First-principles data

Within HSE06, a Ge dangling bond (backed by three Si) with added H near the interface of SiO2 on relaxed Si0.75Ge0.25(001) (0.6 Å from interface 2 on the Si0.75Ge0.25 side) (remark: one site in one model; a lower structure may be missing; this method missed its lab check) is found to have a binding energy (positive if bound) relative to interstitial H 8.6 Å into the Si0.75Ge0.25 (Fermi level at the VBM of Si0.75Ge0.25) of 1.90 eV, a binding energy (positive if bound) relative to interstitial H 8.6 Å into the Si0.75Ge0.25 (Fermi level at mid-gap of Si0.75Ge0.25) of 2.40 eV and a binding energy (positive if bound) relative to interstitial H 8.6 Å into the Si0.75Ge0.25 (Fermi level at the CBM of Si0.75Ge0.25) of 1.63 eV.